Computed values

Q: What does r²SCAN give for Sr2InRuO6 in Fm-3m?
A: The me* is 2.20 m₀.

Task: estimate the r2SCAN+rVV10 result for InNpI6 in C2.
Answer: In 5s orbital occupancy per atom 1.1, In 5s-band center vs. VBM (occupied states) -6.30 eV, In 5p orbital occupancy per atom 1.7, Np 6d orbital occupancy per atom 1.8, Np 5f orbital occupancy per atom 4.2 and Np 5f-band center vs. VBM (occupied states) -0.32 eV

Task: estimate the r²SCAN result for Ba3Pt2In9 in #71.
Answer: hyperbolic window width 0.00 eV and ⟨ε2^inter⟩ (800–2500 nm) 40

Q: What does r2SCAN+rVV10 give for TlGaTe2 in #140?
A: The ⟨q_Bader⟩(Tl) is 0.49 e, the ⟨q_Bader⟩(Ga) is 0.70 e and the ⟨q_Bader⟩(Te) is -0.59 e.

Task: estimate the r2SCAN+rVV10 result for K4NiP2S8 in #2.
Answer: energy spacing of the two uppermost valence bands 0.00 eV

Task: estimate the r²SCAN result for ZrCoCuIn in F-43m.
Answer: 400–700 nm absorption cross section per volume of a sphere in water in the small-particle limit 14 μm²/μm³ and 700–1350 nm absorption cross section per volume of a sphere in water in the small-particle limit 5.8 μm²/μm³

Task: estimate the r²SCAN result for Rh6Zn5As in #71.
Answer: Rh–As nearest-neighbor distance 2.50 Å and Rh–Zn nearest-neighbor distance 2.55 Å

Task: estimate the r2SCAN+rVV10 result for SnGe2F8 in #12.
Answer: band gap pressure coefficient -61.4 meV/GPa, computed volume deformation potential of the band gap aV 1.49 eV, computed volume deformation potential of the minimum direct band gap 1.49 eV and inverse volume compressibility 24.2 GPa